Computed values

Calculations on the reaction Si-H* + Mo(PhEt)2 → Si-Mo(PhEt)(PhEt·H)* (Mo(PhEt)2 = bis(ethylbenzene)molybdenum) on (101) face of α-cristobalite (SiO$_{2}$) bearing 4.9 silicon–hydrogen bonds per square nanometer (1.63 nm² slab cell, gas phase at 10 Pa) with transition-state theory on optB88-vdW//r2SCAN+rVV10 (remark: r2SCAN+rVV10 missed its lab check on sticking probabilities; a lower path may exist; the saddle may be that of another motion; with estimated vibrations) yield an Arrhenius E$_{a}$ of the reaction from the adsorbed state at 250 °C of 1.68 eV, a lg(k/s⁻¹) for the reaction starting from the adsorbed state, 250 °C of -2.3 and a log10 of the site-normalized forward reaction rate in s⁻¹ at 250 °C, treating the reaction as irreversible of -9.4.

Calculations on the reaction MoCl5 → MoCl4* + Cl* at a full inhibitor layer of FC6H4NH2 (bound by FC6H4NH2 → C6H5NF* + ½ H2; 2.7 per nm²), less one molecule per cell, on clean W(110) surface (1.48 nm² slab cell, gas phase at 10 Pa) with transition-state theory on rev-vdW-DF2//r2SCAN+rVV10 (remark: not checked against measurements; the inhibitors move aside, over an unknown barrier; with estimated vibrations) yield an Arrhenius E$_{a}$ of the reaction from the adsorbed state at 400 °C of 0.35 eV, a lg(k/s⁻¹) for the reaction starting from the adsorbed state, 400 °C of 10.6, a lg(k$_{rev}$/s⁻¹), T = 400 °C of 2.8 and a log10 of the reactive sticking coefficient at 400 °C of 0.0.

With transition-state theory on r2SCAN+rVV10, we obtain for the reaction Mn(EtCp)2 → C14H17Mn* + H* (by C-H scission, on the surface's metal atoms; Mn(EtCp)2 = bis(ethylcyclopentadienyl)manganese) on clean (100)-oriented TiN surface (1.16 nm² slab cell, gas phase at 10 Pa) (remark: this method missed its lab check on sticking probabilities; crowded by its periodic images; the adsorbed molecule has a nearly broken bond; with estimated vibrations) an Arrhenius E$_{a}$ of the reaction from the adsorbed state at 250 °C of 0.50 eV, a lg(A/s⁻¹) for the forward reaction of the adsorbed reactant, T = 250 °C of 12.3 and a lg(k/s⁻¹) for the reaction starting from the adsorbed state, 250 °C of 7.5.

With transition-state theory on ωB97M-V//r2SCAN+rVV10, we obtain for the reaction Hf(NMe2)4 → Hf(NMe2)3* + NMe2* (Hf(NMe2)4 = tetrakis(dimethylamido)hafnium) at a full inhibitor layer of aniline (bound by aniline → C6H6N* + H*; 1.7 per nm²), less one molecule per cell, on adsorbate-free amorphous HfO$_{2}$ (1.19 nm² slab cell, gas phase at 10 Pa) (remark: not checked against measurements; from a constrained structure, not a true saddle; one patch of a glass that a learned potential made; the constraint may raise the top; the reference layer relaxed to a lower form; with estimated vibrations) an Arrhenius E$_{a}$ of the reaction from the adsorbed state at 250 °C of 1.11 eV, a lg(k/s⁻¹) for the reaction starting from the adsorbed state, 250 °C of 2.4 and a log10 of the reactive sticking coefficient at 250 °C of 0.0.